Q: What does r²SCAN+rVV10 give for the (10-2) surface of C4P2F12 (P21/c)?
A: The surface formation energy is 0.09 J/m².